Simulation summary

## HfO2 in Pca2_1, La substitutional on Hf complexed with H in an interstitial position, charge -1, spin 1/2, about C1 symmetry, nucleus: Hf with 7 O at 2.00 to 2.29 Å and 1 H at 2.21 Å, 2.21 Å from the atom with the most spin
PBEsol on HSE06 geometries results
remark: this charge is never the stable one; the electron may be partly the host's own
Voronoi atomic spin population ρ: 0.052 electrons